First-principles data

* ThZrN2I2 [P4mm, #99]: SevenNet-l3i5+D3(BJ) (machine-learned potential) ΔH_mix relative to ThNI (P4/nmm) and ZrNI (P4/nmm) 21.89 meV atom⁻¹